DFT results

| Compound | Symmetry | Case | Functional | Remark | Result | expt. |
|---|---|---|---|---|---|---|
| S1 Se1 Ti1 | No. 156 | 2D slab, 1 monolayer | DFT (LDA) | - | density of states within about 0.2 eV of the Fermi energy 0.274 states/eV per atom | - |
| antifluorite Li2S | Fm-3m | (110) surface, 8.1 Å film | DFT (r2SCAN) | - | calculated electronic band gap 4.13 eV | - |
| Cs1 Pt3 Rb1 S4 | No. 42 | - | DFT (PBE) | - | transverse acoustic velocity vT in polycrystalline form 1.036 km/s; Debye characteristic temperature from elastic data 113.6 K | - |
| Cu1 O2 Sn1 | No. 99 | 2D slab, thickness of 2 layers | LDA+U | doubtful | density of states within about 0.2 eV of the Fermi energy 0.309 states/eV per atom | - |
| S3 Se1 | No. 229 | - | DFT (PBEsol) | - | calculated density 4.088 g/cm3; average nearest-neighbor distance ⟨dNN⟩ 2.610 Å; length of lattice vector a 5.221 Å; average bond length from Se to its 6 closest atoms 2.610 Å; average bond length from S to its 6 closest atoms 2.610 Å | S3 Se1 (phase not stated): density 2.44 g/cm³ |
| Ba1 Ca1 O6 Sn2 | No. 225 | - | MACE-MPA-0 (machine-learned potential) | - | volume per atom 14.1 Å3/atom | - |
| (100) aluminium tantalate surface | No. 12 | 11.6 Å thin film | DFT (PBE) | - | calculated minimum direct band gap 4.051 eV | - |
| C2 Mo1 Si1 | No. 160 | neutral C-site vacancy (4-fold site), 28-atom simulation cell, with respect to the elemental phases | DFT (PBE) | - | E_form 0.02 eV | - |